First-principles data

Sc$_{5}$In$_{2}$Al [I4/mmm, no. 139], (100)-oriented surface, film thickness 4.5 Å by DFT (PBEsol) => surface formation energy 1.14 J/m²
CrP (chromium phosphide) [I4$_{1}$md, no. 109], (100)-oriented surface, film thickness 7.5 Å by DFT-LDA (remark: doubtful: it includes the strain energy of another functional's geometry) => surface formation energy 3.03 J/m²
Sc$_{4}$Ru$_{3}$Ga [R$\bar{3}$m, no. 166], (10$\bar{1}$0)-oriented surface, film thickness 6.5 Å by r2SCAN meta-GGA => surface formation energy 2.03 J/m²
Fe6AlSi5 [Immm], (001) surface, 5.8 Å film by r2SCAN meta-GGA (remark: doubtful: it includes the strain energy of another functional's geometry) => surface formation energy 2.06 J/m²